Calculated properties

| Formula | Method | Minimum bond length from adsorbed-species carbon to surface iridium [Å] | Intramolecular C–C bond length of the adsorbed species [Å] | Longest C-H bond length in the adsorbate [Å] |
|---|---|---|---|---|
| CHCHCHC_ads on iridium (211) | rev-vdW-DF2 | 1.99 | 1.43 | 1.10 |